Computed values

Al2NP in Pmc21 by r2SCAN+D3(BJ)-ATM → hole mass (harmonic mean over directions) 0.446 m_e
MgLa2SiO6 in I4/m by rMS-RPBEl → hole mass (harmonic mean over directions) 1.447 m_e
ordered ReS₀.₅Se₁.₅ in No. 2 by optB88-vdW → hole mass (harmonic mean over directions) 1.206 m_e
Mg₂Pb₃Se₃Te₂ in No. 44 by r2SCAN (remark: doubtful) → hole mass (harmonic mean over directions) 0.452 m_e
ZnAlGaSeTe₃ in No. 1 by PBEsol+D3(BJ) → hole mass (harmonic mean over directions) 0.240 m_e
CsKS in Pnma by PBEsol → hole mass (harmonic mean over directions) 1.550 m_e, median energy of the optical transitions 5.693 eV
Na₆AsPS₈ in No. 6 by r2SCAN (remark: doubtful) → hole mass (harmonic mean over directions) 4.702 m_e
BaAgCuS2 in Cmme by PBEsol → hole mass (harmonic mean over directions) 0.582 m_e, shear modulus (Hill average) 20.58 GPa, Young's modulus (Hill average) 55.53 GPa, highest zone-centre vibration of the computed cell 387.8 cm⁻¹, Poisson's ratio (Hill average) 0.349, longitudinal speed of sound in a polycrystal 3.868 km/s
ordered Mg₁.₅Zn₀.₅GeO₄ in No. 166 by PBEsol (remark: doubtful) → hole mass (harmonic mean over directions) 1.379 m_e
ordered Cd₀.₅Hg₀.₅BeTe₂ in No. 121 by HSE06 → hole mass (harmonic mean over directions) 0.242 m_e, energy of mixing from CdHg3Te4 and CdBe3Te4 in the I-42m structure 33.03 meV/atom
HfPt₂S₆ in No. 148, 2D slab, thickness of 3 layers by r2SCAN+D3(BJ)-ATM → hole mass (harmonic mean over directions) 0.892 m_e
Mg₂Pb₃GeSn₂Se₈ in No. 12 by r2SCAN → hole mass (harmonic mean over directions) 0.107 m_e, energy of mixing from MgPb2SnSe4 and MgGe2SnSe4 in the Cmmm structure 3.682 meV/atom